DFT results

Compound & Space group & System & Method & V/N [Å³/atom] \\
\hline
Ti$_{2}$V$_{2}$Si$_{3}$Sn & #6 & - & DFT-PBE & 15.5 \\
GaAlO3 & R3c & at 5 GPa & DFT-PBEsol & 8.9 \\
SrGeCO & #156 & - & DFT-PBE & 19.8 \\
CoSb$_{6}$Se$_{2}$ & #189 & - & DFT-PBEsol & 23.6 \\